r²SCAN+rVV10 predicts that PbIn2SnCl6 (R3) has a field gradient Vzz (Pb) of -12.3 ×10²¹ V/m², a field gradient's asymmetry (Pb) of 0.00, a field gradient Vzz (Sn) of -8.93 ×10²¹ V/m² and a field gradient's asymmetry (Sn) of 0.00. r²SCAN+rVV10 predicts that palladium phosphide sulfide (Pbcn) has a field gradient Vzz (P) of 7.14 ×10²¹ V/m², a field gradient's asymmetry (P) of 0.97, a field gradient Vzz (S) of 13.3 ×10²¹ V/m², a field gradient's asymmetry (S) of 0.71, a quadrupole coupling size (S) of 22.4 MHz and a highest NQR line (S) of 12.1 MHz. r2SCAN predicts that Ag5As (Cmmm) has a field gradient Vzz (As) of 2.63 ×10²¹ V/m², a field gradient's asymmetry (As) of 0.11, a quadrupole coupling size (As) of 19.8 MHz and a highest NQR line (As) of 9.91 MHz. r2SCAN predicts that CrMn2Ru5 (Cm) has a field gradient Vzz (Cr) of 0.62 ×10²¹ V/m², a field gradient's asymmetry (Cr) of 0.57, a quadrupole coupling size (Cr) of 2.24 MHz and a highest NQR line (Cr) of 1.18 MHz. r²SCAN+rVV10 gives Sr6PoSe5 (C2/m) a field gradient Vzz (Po) of -0.84 ×10²¹ V/m² and a field gradient's asymmetry (Po) of 0.09. r2SCAN predicts that HfTi6Sn (Amm2) has a field gradient Vzz (Hf) of -15.3 ×10²¹ V/m², a field gradient's asymmetry (Hf) of 0.68, a quadrupole coupling size (Hf) of 1244 MHz, a highest NQR line (Hf) of 253 MHz, a field gradient Vzz (Sn) of -5.03 ×10²¹ V/m² and a field gradient's asymmetry (Sn) of 0.72. r²SCAN+rVV10 gives BaAg2SnTeS3 (P1) a field gradient Vzz (Te) of 39.6 ×10²¹ V/m² and a field gradient's asymmetry (Te) of 0.79. r2SCAN predicts that Co3Al3Si (R-3m) has a field gradient Vzz (Co) of -2.07 ×10²¹ V/m², a field gradient's asymmetry (Co) of 0.95, a quadrupole coupling size (Co) of 21.0 MHz, a highest NQR line (Co) of 4.07 MHz, a field gradient Vzz (Al) of 3.28 ×10²¹ V/m² and a field gradient's asymmetry (Al) of 0.50. r2SCAN predicts that TmPd2Ge (Pnma) has a field gradient Vzz (Pd) of -5.25 ×10²¹ V/m², a field gradient's asymmetry (Pd) of 0.55, a quadrupole coupling size (Pd) of 83.7 MHz, a highest NQR line (Pd) of 23.9 MHz, a field gradient Vzz (Ge) of 5.38 ×10²¹ V/m² and a field gradient's asymmetry (Ge) of 0.53. r²SCAN+rVV10 predicts that Rb2SrGeCl6 (P2_1/c) has a field gradient Vzz (Rb) of -1.62 ×10²¹ V/m², a field gradient's asymmetry (Rb) of 0.33, a quadrupole coupling size (Rb) of 5.24 MHz, a highest NQR line (Rb) of 2.67 MHz, a field gradient Vzz (Sr) of 0.58 ×10²¹ V/m² and a field gradient's asymmetry (Sr) of 0.48. r2SCAN gives FeIr5 (Cm) a field gradient Vzz (Fe) of 1.05 ×10²¹ V/m² and a field gradient's asymmetry (Fe) of 0.34. r2SCAN predicts that InHfTaO6 (P-31c) has a field gradient Vzz (In) of 1.44 ×10²¹ V/m², a field gradient's asymmetry (In) of 0.00, a quadrupole coupling size (In) of 26.9 MHz, a highest NQR line (In) of 4.48 MHz, a field gradient Vzz (Hf) of 17.4 ×10²¹ V/m² and a field gradient's asymmetry (Hf) of 0.00. r2SCAN gives La2Rh6GeB (Pmmn) a field gradient Vzz (La) of -3.94 ×10²¹ V/m², a field gradient's asymmetry (La) of 0.86, a quadrupole coupling size (La) of 19.6 MHz, a highest NQR line (La) of 3.87 MHz, a field gradient Vzz (Ge) of 2.23 ×10²¹ V/m² and a field gradient's asymmetry (Ge) of 0.22. r²SCAN+U gives SrNpVO6 (P312) a field gradient Vzz (Sr) of -3.06 ×10²¹ V/m², a field gradient's asymmetry (Sr) of 0.00, a quadrupole coupling size (Sr) of 22.6 MHz, a highest NQR line (Sr) of 3.76 MHz, a field gradient Vzz (V) of -9.75 ×10²¹ V/m² and a field gradient's asymmetry (V) of 0.00. r2SCAN predicts that Mg2Ag3In (C2/c) has a field gradient Vzz (Mg) of 0.24 ×10²¹ V/m², a field gradient's asymmetry (Mg) of 0.06, a quadrupole coupling size (Mg) of 1.16 MHz, a highest NQR line (Mg) of 0.349 MHz, a field gradient Vzz (In) of -2.90 ×10²¹ V/m² and a field gradient's asymmetry (In) of 0.86. r2SCAN predicts that Cs4Rb2AuO (Cm) has a field gradient Vzz (O) of 0.57 ×10²¹ V/m², a field gradient's asymmetry (O) of 0.35, a quadrupole coupling size (O) of 0.353 MHz and a highest NQR line (O) of 0.104 MHz. r2SCAN gives K3LiPb3O8 (R-3m) a field gradient Vzz (K) of -3.57 ×10²¹ V/m², a field gradient's asymmetry (K) of 0.46, a quadrupole coupling size (K) of 5.20 MHz, a highest NQR line (K) of 2.69 MHz, a field gradient Vzz (Li) of 0.089 ×10²¹ V/m² and a field gradient's asymmetry (Li) of 0.00. r²SCAN+rVV10 gives C26H34I2N6Ni (P-1) a field gradient Vzz (Ni) of -11.4 ×10²¹ V/m², a field gradient's asymmetry (Ni) of 0.92, a quadrupole coupling size (Ni) of 44.8 MHz, a highest NQR line (Ni) of 25.3 MHz, a field gradient Vzz (I) of 49.8 ×10²¹ V/m² and a field gradient's asymmetry (I) of 0.25. r²SCAN+rVV10 gives Ba3InAs3 (Cmce) a field gradient Vzz (In) of -4.13 ×10²¹ V/m², a field gradient's asymmetry (In) of 0.93, a quadrupole coupling size (In) of 77.0 MHz and a highest NQR line (In) of 11.9 MHz. r²SCAN+U gives Sr4MnPdO8 (Cmmm) a field gradient Vzz (Mn) of -4.49 ×10²¹ V/m², a field gradient's asymmetry (Mn) of 0.00, a quadrupole coupling size (Mn) of 35.8 MHz and a highest NQR line (Mn) of 10.7 MHz. r2SCAN gives Na2BiNpO6 (P2_1/c) a field gradient Vzz (Na) of -0.77 ×10²¹ V/m², a field gradient's asymmetry (Na) of 0.20, a quadrupole coupling size (Na) of 1.95 MHz, a highest NQR line (Na) of 0.980 MHz, a field gradient Vzz (Bi) of -5.13 ×10²¹ V/m² and a field gradient's asymmetry (Bi) of 0.88. r2SCAN gives HfCu4Zn8 (I4/mmm) a field gradient Vzz (Hf) of 7.66 ×10²¹ V/m², a field gradient's asymmetry (Hf) of 0.00, a quadrupole coupling size (Hf) of 624 MHz, a highest NQR line (Hf) of 134 MHz, a field gradient Vzz (Cu) of 1.75 ×10²¹ V/m² and a field gradient's asymmetry (Cu) of 1. r2SCAN predicts that Hf3Zr2Ge4 (P21/c) has a field gradient Vzz (Zr) of 3.54 ×10²¹ V/m², a field gradient's asymmetry (Zr) of 0.32, a quadrupole coupling size (Zr) of 15.1 MHz and a highest NQR line (Zr) of 4.44 MHz. r2SCAN gives Sr3Mg2Al9 (Immm) a field gradient Vzz (Mg) of -0.38 ×10²¹ V/m², a field gradient's asymmetry (Mg) of 0.06, a quadrupole coupling size (Mg) of 1.85 MHz and a highest NQR line (Mg) of 0.555 MHz.